Computed values

## Cl4Sb4Se3Te (P3m1), biaxially strained by -2.4% in the (0001) plane, cell otherwise fixed
DD-RSH-CAM results
remark: doubtful: the k-points may have missed a band edge, or a crossing of bands
theoretical energy band gap: 1.77 eV

## GeO4Ti (I-4m2)
DFT (r2SCAN) results
photon energy at which the absorption coefficient reaches 10 μm⁻¹: 3.470 eV
reflectance at 589 nm: 15.68 %
real refractive index (589 nm): 2.311
extinction coefficient at 589 nm: 0.000
real refractive index (193 nm): 2.301
extinction coefficient at 193 nm: 0.679

## Cd3Mg2Te5 (R3m)
WC results
electron band mass: 0.10 m0

## MoNbSeTe3 (P3m1)
SOGGA results
D(E) averaged from about 0.4 eV below to about 0.4 eV above E_F: 0.524 states/eV per atom
DOS spin polarization near E_F: -1.70 %
highest spin moment of any atom: 0.162 μ_B